Calculations on Ta diffusion along the Cu(111)/β-Si3N4(0001) coincidence interface (9:1 lattice match, 0° rotation, strains of -0.3% and -0.3% in Si3N4) with RPBE (remark: the same calculation in r2SCAN missed its lab check; an idealized interface) yield an energy barrier for migration along [-101] of the pair formed by Ta on a Cu site and a Cu vacancy of 1.09 eV, an energy barrier for migration along [1-21] of the pair formed by Ta on a Cu site and a Cu vacancy of 1.09 eV, an energy barrier for Ta interstitial or interstitialcy migration along [-101] of 1.36 eV and an energy barrier for Ta interstitial or interstitialcy migration along [1-21] of 1.36 eV.